Simulation summary

[r²SCAN] Fe6Ge6Ti in P6/mmm, dilute As dopant (remark: it replaces Ge; with a chemical potential of 0.0 eV for the replaced atom): dissolution energy from the elemental solute = -0.15 eV
[r²SCAN] C14 Laves phase TiFe2 in P63/mmc, dilute Mn solute (remark: it replaces Ti; with a chemical potential of -0.63 eV for the replaced atom): dissolution energy from the elemental solute = -0.27 eV